{"formula": "hexagonal tungsten bronze-type aluminium trifluoride", "case": "aluminum-site silicon, site 8d at 0.25 0.25 0, in the growth that favours it most", "xc": "r2SCAN with HSE06 band edges", "defect formation energy ΔH_D,q (q = +1, E_F = E_V) [eV]": -5.41, "defect formation energy ΔH_D,q (q = 0, E_F = E_V) [eV]": 3.76, "defect formation energy ΔH_D,q (q = -1, E_F = E_V) [eV]": 11.92}
{"formula": "beta-thallium(I) tellurite", "case": "tellurium-site chromium, in the growth that favours it most", "xc": "r2SCAN+rVV10 with HSE06 band edges", "defect formation energy ΔH_D,q (q = +1, E_F = E_V) [eV]": -0.19}